{"formula": "sapphire (alumina)", "case": "Y atom occupying an Al lattice site next to an Al vacancy, in its lowest form at each charge", "xc": "r²SCAN", "remark": "not checked against measurements", "relaxation volume (charge -1, Fermi level at the valence band top) [Å³]": 15.9, "relaxation volume (charge -1, Fermi level at the conduction band bottom) [Å³]": 8.0, "slope of the formation energy with tensile biaxial strain in the (001) plane (charge -1, Fermi level at the valence band top) [meV/%]": -361, "slope of the formation energy with tensile strain under uniaxial stress along [100] (charge -1, Fermi level at the valence band top, minimum over orientations) [meV/%]": -212, "slope of the formation energy with tensile strain under uniaxial stress along [100] (charge -1, Fermi level at the valence band top, maximum over orientations) [meV/%]": -38}
{"formula": "m-zirconia", "case": "N in an interstitial position, net spin 0 μB at charge +5 and 1 μB at charge +4, in a metastable form at charge +5", "xc": "DD-r²SCAN", "remark": "a lower electronic state was found; one charge is never the lowest (negative U); an unsure charge correction; such values missed their lab check", "vertical emission energy if radiative (electron capture at charge +5) [eV]": 3.77}
{"formula": "added rhodium atom in amorphous SiO2 of low density", "case": "Fermi level at mid-gap", "xc": "r²SCAN", "remark": "not checked against measurements; the glass is a bond-switching model", "most stable charge state [e]": 1}
{"formula": "InP (110) surface, no adsorbates", "case": "etch step (*P)2(*PH)InCl → the surface without it + InCl(g) (InCl leaving; once the site has reacted with 1 HCl), 1.47 nm² cell", "xc": "RPBE//r²SCAN+rVV10", "remark": "not checked against measurements", "reaction energy (to the separated products) [eV]": 1.56}
{"formula": "N vacancy near the interface of SiO2 deposited on the polar faces of Al0.25Ga0.75N", "case": "5.8 Å into the Al0.25Ga0.75N from interface 2, the N face, (000-1), of Al0.25Ga0.75N against SiO2, at a site bonded to 2 Al + 2 Ga", "xc": "HSE", "remark": "one site in one model; a metastable level; includes a wider rearrangement of the stack; this method missed its lab check", "transition level above valence band of Al0.25Ga0.75N (+2/+1) [eV]": 0.72, "transition level below conduction band of Al0.25Ga0.75N (+2/+1) [eV]": 3.00, "transition level above valence band of amorphous SiO2 (+2/+1) [eV]": 1.68, "transition level below conduction band of amorphous SiO2 (+2/+1) [eV]": 5.79}
{"formula": "NbF5* → NbF4* + F* on Nb-precovered, Si-terminated NbSi2(10-12) (16.9 Nb/nm²)", "case": "1.53 nm² cell", "xc": "rev-vdW-DF2", "remark": "this method missed its lab check on clean surfaces' barriers; the surface itself rearranges; the layer rearranges into a lower form than its reference; the layer is metastable; only an estimate, as no saddle converged", "energy of the transition state relative to the gas-phase reactant [eV]": -4.89, "energy of the transition state less that on the clean surface, both relative to the gas [eV]": -4.20}
{"formula": "one Xe atom on free-standing graphene with a 16-atom hole (four rings, fused as in pyrene) whose 10 rim atoms are replaced by O", "xc": "RPBE-D3(0) on r²SCAN+rVV10 geometries", "remark": "r2SCAN+rVV10 missed its lab check on the few such cases measured", "adsorption energy (in its physisorption well, negative if bound) [eV]": -0.150}
{"formula": "beta-gallium oxide", "case": "Be atom occupying a Ga lattice site, charge 0, spin 1/2, on the Ga site with 4 O at a mean 1.84 Å, about Cs symmetry", "xc": "r²SCAN on HSE06 geometries", "net spin on all the Be atoms [electrons]": -0.01, "net spin on all the Ga atoms [electrons]": -0.02, "net spin on all the O atoms [electrons]": 1.03}
{"formula": "dissociation of adsorbed CH3CHCH2 into adsorbed CH3CCH2 and H on the Hf/N-terminated HfN(100) surface", "xc": "optB88-vdW//rev-vdW-DF2", "remark": "not checked against measurements", "reaction energy (each species adsorbed separately) [eV]": 0.14}
{"formula": "NH2 adsorption complex on clean Ni(100)", "case": "coverage 1.04 per nm², intact", "xc": "rev-vdW-DF2", "remark": "the same calculation in r2SCAN+rVV10 missed its lab check", "adsorption energy (negative if bound) [eV]": -3.37}
{"formula": "amorphous GeSe2", "case": "reaction Ge-Se + HBr → Ge-Br + H-Se of one molecule with one Ge-Se bond, at one 2.51 Å bond picked as typical, with the attacked Ge bonded to 3 Se and 1 Ge, and the leaving Se to 3 Ge at angles of 105° and 111° to the bond", "xc": "r²SCAN+rVV10", "remark": "a learned potential made the glass", "zero-point correction to the energy of the molecule beside the bond before it reacts (relative to the free gas and the empty glass) [eV]": 0.03, "zero-point correction to the reaction energy (from the free gas and the empty glass) [eV]": 0.05}
{"formula": "interface-adjacent In vacancy in the Al2O3/In0.5Ga0.5As(001) heterostructure with a cation-terminated In0.5Ga0.5As surface", "case": "9.3 Å into the In0.5Ga0.5As from interface 2, the lower cation-terminated (001) face of In0.5Ga0.5As against Al2O3, at a site bonded to 4 As, Fermi level at the VBM of In0.5Ga0.5As, against tetragonal In", "xc": "HSE", "remark": "one site in one model; the defect moves or rebonds away from this site; not converged with the cell's size; a hybrid's energy for a metal is a doubtful reference; not checked against measurements", "formation energy (charge 0) [eV]": 3.64}